formula  symmetry  case  functional  remark  result
GaF3 in amorphous form  -  reaction Ga* + 3 F* + Al(CH3)3(g) → Ga vacancy + GaF2(CH3)(g) + AlF(CH3)2(g) at a top Ga atom (originally bonded to 5 F), 1.39 nm^2 surface supercell  r²SCAN+rVV10  this method missed its lab check on which materials etch; one site of one small amorphous model  overall reaction energy per atom removed 1.49 eV
amorphous form of InGaZnO4  -  O atom (bonded to 2 In, 1 Ga and 1 Zn; 3.44 Å from the defect) at an O vacancy (charge 0; the missing O was bonded to 2 In and 1 Ga; nearest metals Ga at 1.7 Å, In at 1.9 Å, In at 2.7 Å, In at 3.5 Å and In at 3.6 Å)  r²SCAN  such values missed their lab check; a learned potential made the glass  ¹⁷O QCC (C_Q) 2.25 MHz; electric field gradient asymmetry parameter 0.33
amorphous Al2O3 with 7.2 F per nm²  -  surface Al atom (bonded to 4 O and F, and to O of the adsorbate; 1.9 Å below the adsorbate-free surface's top heavy atom) beside intact adsorbed N2O, coverage 0.90 per nm²  PBEsol ΔSCF on r²SCAN+rVV10 geometries  its lab check passed, but had no case like this; one small patch, and a learned potential made the glass; the surface is metastable, as it has a lower form; its calibration, in a metal, may not carry over  Al 2p3/2 XPS peak position on a binding-energy scale zeroed at the adsorbate-free surface's vacuum level and calibrated with one measured line 81.74 eV
Cl/Si0.5Ge0.5(100)-(2×1) (two Cl per dimer, one on each atom)  -  reaction SiHCl3 → SiHCl2* + Cl* (opening one of the surface's Si-Ge bonds), simulation cell cross-section 1.22 nm²  r²SCAN+rVV10  one random arrangement of the alloy  length of the Si-Ge bond created by the reaction, measured in the product 2.43 Å; length of the Cl-Si bond created by the reaction, measured in the product 2.07 Å
alpha-quartz silicon(IV) oxide  #154  As_Si–O_i center, most stable geometry for each charge state  r²SCAN  not checked against measurements  lowest of the three principal elastic dipole components, charge +1, Fermi level pinned to the VBM (positive = lattice dilation) -2.2 eV; elastic dipole P_mid (intermediate eigenvalue, positive for outward expansion of the crystal), charge +1, E_F = VBM -0.1 eV; most positive principal value of the elastic dipole tensor for charge state +1, Fermi level pinned at the VBM (positive for an expansive defect) 11.8 eV
hexagonal YRu3B2  #191  structure optimized with r2SCAN  LAK + Boltzmann transport with a constant relaxation time  the same calculation in r2SCAN missed its lab check on Hall coefficients for a constant mean free path  normal Hall coefficient at 295 K (low field along a, negative for n-type conduction) 1.68 ×10⁻¹⁰ m³/C; ordinary Hall coefficient R_0 in the low-field limit (T = 295 K, H ∥ c, negative for electrons) 0.151 ×10⁻¹⁰ m³/C; orientationally averaged weak-field ordinary Hall coefficient at 295 K 1.17 ×10⁻¹⁰ m³/C
tetragonal tantalum monophosphide  #109  free-standing (001) nanofilm (thickness 2.28 nm), thickness: 16 atomic layers, surfaces: nonequivalent, top termination: Ta, temperature: 300 K, current direction: less conductive in-plane <100>  PBEsol + non-self-consistent spin-orbit coupling on rescaled r²SCAN geometries  not checked against measurements; functionals differ widely on its moments  ballistic Landauer conductance per width 8.30 G₀/nm; G_ballistic/A 0.284 ×10¹⁵ S/m²; specific ballistic conductance (G/A) divided by its bulk value 7.94; electrical conductivity normalized to the bulk value for the same constant relaxation time 6.19
aminated monoclinic HfO2(001), with 3.8 bridging NH2 and 3.8 bridging OH per nm²  -  Cl atom (in ClMoO2; bonded to Mo; accepting an H bond from N) of the adsorbed product of the step N-H* + MoO2Cl2 → N-MoO2Cl* + HCl, coverage 0.95 per nm²  r²SCAN+rVV10  the surface is metastable, as it has a lower form; the product may have lower forms  bond length d(Cl-Mo) 2.36 Å; H···acceptor distance of the hydrogen bond accepted from N 2.44 Å; vertical offset Δz from the highest non-H atom of the pre-adsorption surface 1.7 Å
CH3N(CH)NH2 adsorbate on W(110)  -  -  rev-vdW-DF2  -  net charge of the adsorbed species by Bader analysis -0.74 e; work function shift on adsorption at 1 adsorbate per 1.14 nm² -1.18 eV; highest harmonic vibrational frequency of the adsorbate 3352 cm⁻¹
Σ59 (7-13)[11-2] symmetric tilt grain boundary in diamond-cubic Si  -  -  GGA-PBEsol  from thin grains and few k-points, so it can be tenths of an eV off  energy of the highest occupied state relative to the bulk valence-band top -0.01 eV; lowest unoccupied level relative to the bulk conduction band minimum 0.20 eV
dissociation of adsorbed SiH2Cl2 into adsorbed SiH2Cl and Cl on Co(0001)  -  -  r²SCAN+rVV10//rev-vdW-DF2  the same calculation in rev-vdW-DF2 missed its lab check; it probably has a faster way to split; only an estimate, as no saddle converged; a reactant or product has no intact minimum  E_TS − E(gas-phase reactant) -0.32 eV
Ge at the Σ13 (431)[-111] symmetric tilt grain boundary in bcc Mo  -  substituting for Mo 1.7 Å from the boundary plane, one solute atom per 1.01 nm²  r²SCAN  this method missed its lab check  ΔE_seg (bulk Mo substitutional reference, negative = exothermic segregation) -0.44 eV